When ordered Hf0.25Zr0.25Ti0.5O2 [Pmm2, no. 25] (external pressure of 7.5 GPa) is calculated with PBEsol, the lattice parameter a is 3.429 Å, the b is 3.458 Å, the cell parameter along the c axis is 10.06 Å, the mass per unit volume is 6.869 g/cm^3 and the ⟨dNN⟩ is 1.975 Å.

When ordered In0.75Ga0.25Sb [R3m, no. 160] (+0.75% uniaxial strain parallel to [0001]) is calculated with PBE, the lattice parameter a is 4.620 Å, the cell parameter along the c axis is 91.06 Å, the mass per unit volume is 5.336 g/cm^3, the ⟨dNN⟩ is 2.814 Å, the minimum distance from In to its nearest neighbors is 2.849 Å and the first-shell In bond distance (max.) is 2.881 Å.

We ran PBE+D3(BJ) on Ga6SeS5 [Cm] (+3% biaxial strain in the (100) plane) and found that its lattice parameter a is 15.71 Å, its b is 3.756 Å, its cell parameter along the c axis is 11.79 Å, its mass per unit volume is 3.938 g/cm^3, its ⟨dNN⟩ is 2.374 Å and its minimum distance from Ga to its nearest neighbors is 2.352 Å.

When PbC2O4 [P-1] (-0.5% biaxial strain in the (001) plane) is calculated with rev-vdW-DF2, the lattice parameter a is 5.508 Å, the b is 5.641 Å, the cell parameter along the c axis is 6.873 Å, the mass per unit volume is 5.343 g/cm^3, the ⟨dNN⟩ is 1.440 Å and the minimum distance from C to its nearest neighbors is 1.259 Å.

We ran rev-vdW-DF2 on HfSSe [P3m1, no. 156] and found that its lattice parameter a is 3.673 Å, its cell parameter along the c axis is 6.005 Å, its mass per unit volume is 6.854 g/cm^3 and its ⟨dNN⟩ is 2.586 Å.

When NiPtAg2Cu4 [P4/mmm] (-1.2% biaxial strain in the (001) plane) is calculated with PBEsol, the lattice parameter a is 4.213 Å, the cell parameter along the c axis is 11.64 Å, the mass per unit volume is 11.63 g/cm^3, the ⟨dNN⟩ is 2.547 Å, the minimum distance from Pt to its nearest neighbors is 2.585 Å and the first-shell Pt bond distance (max.) is 3.054 Å.

When Ni3Co3FeMn [P-4m2, no. 115] is calculated with r2SCAN, the lattice parameter a is 3.506 Å, the cell parameter along the c axis is 7.298 Å, the mass per unit volume is 8.581 g/cm^3, the ⟨dNN⟩ is 2.479 Å, the minimum distance from Co to its nearest neighbors is 2.479 Å and the first-shell Co bond distance (max.) is 2.555 Å.

We ran PBE on BiMn2SmTb4 [I4/mcm, no. 140] and found that its lattice parameter a is 7.834 Å and its cell parameter along the c axis is 13.93 Å.